According to r²SCAN+D3(BJ)-ATM, the (101) surface of ZrV2Ga4 (I4/mmm) (8.0 Å film) has an E_vac − EF of 4.66 eV.